derived from a symmetry test for piezoelectricity predicts that TlCr(SO4)2 (C2/m) has a figure of merit for sensing in a substrate-clamped film of 0.0 GV/m.

derived from a symmetry test for piezoelectricity gives BaSb2O(BO3)2 (Pnma) a figure of merit for sensing in a substrate-clamped film of 0.0 GV/m.

derived from Berry phases under strain for piezoelectricity (r²SCAN+U, with HSE06's ε∞) gives MgCrP2O7 (C2) a figure of merit for sensing in a substrate-clamped film of 8.1 GV/m.

derived from Berry phases under strain for piezoelectricity (r²SCAN, with PBEsol+U's ε∞) predicts that Ag2MnGeSe4 (I-4) has a figure of merit for sensing in a substrate-clamped film of 2.9 GV/m.